DFT-r2SCAN gives the (061) surface of Sc3Al2B2 (Cmmm) a vacuum work function of 3.65 eV.
DFT-r2SCAN predicts that the (10-17) surface of Cs4BaI5 (R-3m) has a vacuum work function of 1.79 eV.
DFT-r2SCAN predicts that the (100) surface of SrPd4Sb2 (strontium palladium antimonide) (P4_2/mnm) has a vacuum work function of 2.85 eV.
DFT-r2SCAN predicts that the (010) surface of LiSrTl4 (Cmcm) has a vacuum work function of 3.69 eV.
DFT-r2SCAN predicts that the (010) surface of Hf-Ni-Ga compound Hf2NiGa3 (Cm) (without spin polarization) has a vacuum work function of 4.46 eV.
DFT-r2SCAN predicts that the (11-20) surface of Cr-Mn-Ga compound Cr2Mn3Ga (P-3m1) has a vacuum work function of 4.43 eV.
DFT-r2SCAN gives the (211) surface of Ca3MgO (calcium magnesium oxide) (Pm-3m) a vacuum work function of 2.80 eV.
r2SCAN+rVV10 gives the (10-11) surface of LiSn2Te3 (lithium tin telluride) (P-3m1) a vacuum work function of 4.70 eV.
DFT-r2SCAN predicts that the (10-10) surface of Ca2Au6Si3 (calcium gold silicide) (R-3c) has a vacuum work function of 4.21 eV.
r2SCAN+rVV10 predicts that the (11-22) surface of Ni2Se3 (nickel selenide) (P-31c) has a vacuum work function of 5.40 eV.
DFT-r2SCAN gives the (221) surface of L12 MnPd3 (Pm-3m) a vacuum work function of 4.59 eV.
r2SCAN+rVV10 gives the (001) surface of Gd5Ni2Sb (I4/mcm) a vacuum work function of 3.77 eV.